First-principles data

[r2SCAN] silicon [No. 227], ordered As-for-Si substitution (1 per 8 Si sites), Si₇As (P-43m), uncharged cell, stretched in the [111] direction with all other strains free to relax: length of the most stretched Si–As bond at 12.5% tensile strain = 2.774 Å, length of the most stretched Si–As bond at 15% tensile strain = 2.893 Å, length of the most stretched Si–As bond at 17.5% tensile strain = 3.014 Å, length of the most stretched Si–As bond at 20% tensile strain = 3.131 Å, length of the most stretched Si–As bond at 22.5% tensile strain = 3.244 Å, length of the most stretched Si–As bond at 25% tensile strain = 3.366 Å